## interstitial H in a-InGaZnO4 at a reduced density of 5.24 g/cm³, simulation cell of 168 atoms, sample ID 3
HSE06 results
remark: a learned potential made the glass; not checked against measurements; the RPA puts such levels lower in energy
+1/-1 charge-state transition level measured downward from the CBM (each charge at its preferred site, non-hydride configurations excluded at -1): -0.68 eV
thermodynamic (+1/-1) level measured downwards from the conduction band minimum, with the site optimized separately for each charge state: -0.22 eV